DFT results

Calculations on the initial uptake of bis(cyclopentadienyl)dimethylhafnium after the inhibitor acetylacetone (enol) (100 Pa; a full layer wherever it stays) on clean W(110) compared with amorphous SiO2 with an OH density of 4.1 nm⁻² (under 10 Pa of precursor) with transition-state theory on r²SCAN+rVV10 (no better than guessing on published processes) (remark: this method missed its lab check on sticking probabilities; first steps on ideal surfaces, not a film's selectivity; one patch of a glass that a learned potential made; the slab has a lower form; this approach missed its lab check on selectivity; uptake on W(110) is rough) yield a log10[uptake rate on W(110) / uptake rate on SiO2] at 150 °C of -27.0, a log10[uptake rate on W(110) / uptake rate on SiO2] at 250 °C of -23.3 and a log10[uptake rate on W(110) / uptake rate on SiO2] at 350 °C of -20.6.